Computed values

## monoclinic HfO2 [P21/c], As on Hf's site, net spin 1 μB at charge 0 and 0 μB at charge -1
DFT-r2SCAN results
remark: one charge is never the lowest (negative U); this method missed its lab check
(1-/0) defect level above the top of the valence band: 1.23 eV
(1-/0) defect level below the bottom of the conduction band: 3.35 eV